3C-carborundum, aluminum-on-silicon substitution, charge -1, no free-carrier scattering, 1e20 defects/cm³ | PBEsol (partly with r²SCAN force constants) + T-matrix and Boltzmann transport (remark: the same calculation in r2SCAN missed its lab check on dopants that give free carriers; the defect's scattering is probably a little low) | lattice thermal conductivity reduction at 300 K 14 % | defect contribution to the thermal resistivity at 300 K 0.34 m K/kW